Calculated properties

With r2SCAN meta-GGA, we obtain for Sn2PbTeO4Br2 (space group Amm2) (remark: doubtful: the cell and its end members may not have kept one structure) a ΔE<sub>mix</sub> vs. Amm2 Pb<sub>3</sub>TeO<sub>4</sub>Br<sub>2</sub> and Amm2 Sn<sub>3</sub>TeO<sub>4</sub>Br<sub>2</sub> of 6.377 meV/atom.

Calculations on Hf<sub>2</sub>AlB<sub>6</sub> (10-10) (space group No. 191) (9.2-Å-thick slab) with optB88-vdW (remark: doubtful: it includes the strain energy of another functional's geometry) yield a γ<sub>surf</sub> of 3.37 J m-2.

Calculations on Hf<sub>6</sub>GeAs<sub>2</sub> (space group No. 189) with HSE06 hybrid DFT yield a density of electronic states g(E) within roughly 0.2 eV on either side of the Fermi level of 0.267 states/eV per atom.

With r²SCAN+D3(BJ), we obtain for neutral antisite germanium on the zirconium sublattice (4-fold site) in Zr<sub>3</sub>GeO<sub>8</sub> (space group No. 121) (relative to the pure elements, supercell of 24 atoms) a formation enthalpy of 6.21 eV.

With DFT-LDA, we obtain for a substitutional antimony impurity at the selenium site (site 1 of 8) in a sheet of Hf<sub>3</sub>Ti<sub>2</sub>Se<sub>8</sub>Te<sub>2</sub> (1 of 16 replaced) an electron work function of 5.51 eV.

Calculations on BaCaPt<sub>2</sub>Ga<sub>2</sub> (11-20) (space group No. 164) (4.4-Å-thick slab) with HSE06 hybrid DFT (remark: doubtful: it includes the strain energy of another functional's geometry) yield a γ<sub>surf</sub> of 0.70 J m-2.

With DFT (PBEsol), we obtain for a substitutional sulfur impurity at the carbon site in hexagonal tungsten carbide (space group No. 187) (1 of 18 replaced) a density of electronic states g(E) within roughly 0.4 eV on either side of the Fermi level of 0.123 states/eV per atom.

Calculations on a substitutional zinc impurity at the aluminum site in Ni<sub>7</sub>Al (space group No. 225) (1 of 4 replaced) with r2SCAN meta-GGA yield a lattice parameter a of 7.004 Å, an average distance from the impurity site to the 12 nearest atoms of 2.481 Å and a volumetric strain based on volume per atom of -0.053 %.

Calculations on AuCu2InSn4 (space group P-3m1) with r2SCAN meta-GGA yield a density of electronic states g(E) within roughly 0.4 eV on either side of the Fermi level of 0.395 states/eV per atom.

With HISS, we obtain for EuHg (1 1 0) (space group No. 221) (5.4-Å-thick slab) a degree of spin polarisation around E<sub>F</sub> of 6.86 % and a largest local spin magnetic moment μ<sub>spin</sub> of 7.043 Bohr magnetons.

Calculations on Li<sub>2</sub>CaBr<sub>4</sub> (1 1 0) (space group No. 12) (8.1-Å-thick slab) with HISS (remark: doubtful: it includes the strain energy of another functional's geometry) yield a γ<sub>surf</sub> of 0.22 J m-2.

With DFT (PBEsol), we obtain for a substitutional nickel impurity at the gold site in purple plague (AuAl<sub>2</sub>) (space group No. 225) (1 of 8 replaced) a density of electronic states g(E) within roughly 0.4 eV on either side of the Fermi level of 0.311 states/eV per atom.

With r2SCAN meta-GGA, we obtain for a substitutional boron impurity at the oxygen site (site 2 of 3) in WAlO<sub>4</sub> (space group No. 12) (1 of 24 replaced) a calculated max. energy gap near E<sub>F</sub> of 0.615 eV and a calculated ε(lowest unoccupied) − ε(highest occupied) of 0.615 eV.

Calculations on the (110) surface of RuPt (space group P4/nmm) (5.7 Å film) with WC yield an electron work function of 5.09 eV.

With HSEsol, we obtain for Mn<sub>2</sub>HfWO<sub>8</sub> (0 1 0) (space group No. 65) (7.0-Å-thick slab) (remark: not the ground state) an electron affinity of 5.00 eV.

Calculations on a substitutional copper impurity at the indium site (6-fold site) in Pt<sub>2</sub>In<sub>3</sub> (space group No. 164) (1 of 18 replaced) with r2SCAN meta-GGA yield a density of electronic states g(E) within roughly 0.4 eV on either side of the Fermi level of 0.240 states/eV per atom.

With r2SCAN meta-GGA, we obtain for a substitutional phosphorus impurity at the carbon site (next to 3 Ta and 3 Ti) in Ti<sub>2</sub>TaAlC<sub>2</sub> (space group No. 164) (1 of 16 replaced) a density of electronic states g(E) within roughly 0.4 eV on either side of the Fermi level of 0.329 states/eV per atom.

With r2SCAN meta-GGA, we obtain for a substitutional germanium impurity at the indium site (next to 3 As and 1 P) in In<sub>2</sub>Ga<sub>3</sub>P<sub>2</sub>As<sub>3</sub> (space group No. 8) (1 of 6 replaced) (remark: doubtful) a substitutional energy of 1.19 eV.

With r2SCAN meta-GGA, we obtain for a (11-20) film of YbZnSn (about 9 Å thick, with In for the outermost Sn) (remark: doubtful) a density of electronic states g(E) within roughly 0.2 eV on either side of the Fermi level of 1.706 states/eV per atom.

Calculations on Pb<sub>4</sub>SnSe<sub>2</sub>Te<sub>3</sub> (0 1 0) (space group No. 12) (6.7-Å-thick slab) with r2SCAN meta-GGA yield a γ<sub>surf</sub> of 0.47 J m-2.

With HISS, we obtain for ruthenium metal (space group No. 166) a density of electronic states g(E) within roughly 0.2 eV on either side of the Fermi level of 0.651 states/eV per atom and a ⟨v<sub>F</sub>⟩ of 6.989 10⁵ m/s.

With r2SCAN meta-GGA, we obtain for neutral interstitial oxygen in BaCrSeO<sub>6</sub> (space group No. 5) (27 atoms per supercell) a calculated max. energy gap near E<sub>F</sub> of 0.752 eV and a calculated ε(lowest unoccupied) − ε(highest occupied) of 0.752 eV.

With DFT (PBEsol), we obtain for In<sub>2</sub>GeS (space group No. 122) a cell volume per atom of 27.5 Å3/atom.

With HSE06+D3, we obtain for HfTiSSe<sub>3</sub> (space group No. 12) a cell volume per atom of 23.2 Å3/atom.

Calculations on the (100) surface of GaAl4N5 (space group I-4) (10.4 Å film) with r2SCAN meta-GGA yield a VBM depth below vacuum of 5.89 eV.

With r2SCAN meta-GGA, we obtain for a neutral magnesium vacancy defect (site 1 of 3) in Mg<sub>9</sub>LaY<sub>2</sub> (space group No. 12) (relative to the pure elements, supercell of 36 atoms) a formation enthalpy of 1.62 eV.

With PET-OMAD-S (machine-learned potential), we obtain for GaAl<sub>3</sub>AsP<sub>2</sub>Bi (space group No. 8) a G<sub>VRH</sub> of 31.54 GPa, a Hill Young's modulus E<sub>H</sub> of 81.33 GPa, a maximum zone-centre vibrational frequency of the computational cell of 389.8 cm-1, a ΔE<sub>mix</sub> vs. R3m GaAl<sub>3</sub>P<sub>3</sub>Bi and R3m GaAl<sub>3</sub>As<sub>3</sub>Bi of 2.119 meV/atom, a Poisson's ratio ν<sub>H</sub> in the Hill approximation of 0.289 and an isotropic aggregate V<sub>P</sub> of 4.918 km/s.

With DFT (PBEsol), we obtain for Mg<sub>4</sub>Te<sub>3</sub>Se (space group No. 221) a lowest photon energy hν with α ≥ 10 μm⁻¹ of 2.693 eV, an optical reflectance for 589 nm light of 30.90 %, a 589 nm refractive index of 3.503, an imaginary part of the refractive index at 589 nm of 0.025, a 193 nm refractive index of 1.429 and an imaginary part of the refractive index at 193 nm of 2.787.

With DFT (PBEsol), we obtain for La8AsP3Te4 (space group R-3m) a density of electronic states g(E) within roughly 0.4 eV on either side of the Fermi level of 0.413 states/eV per atom.

With HISS, we obtain for Y<sub>5</sub>Ir<sub>4</sub>Ni (1 1 0) (space group No. 123) (4.7-Å-thick slab) (remark: doubtful) a density of electronic states g(E) within roughly 0.2 eV on either side of the Fermi level of 0.382 states/eV per atom.

Calculations on the (110) surface of Cd2OS (space group Cmc21) (3.5 Å film) with DFT (PBEsol) yield a VBM depth below vacuum of 5.87 eV.

With r2SCAN meta-GGA, we obtain for a substitutional copper impurity at the manganese site in MnFeIr<sub>2</sub>Co<sub>2</sub>Ga<sub>2</sub> (space group No. 115) (1 of 4 replaced) (remark: doubtful) a total magnetic moment per cell of 36.07 Bohr magnetons.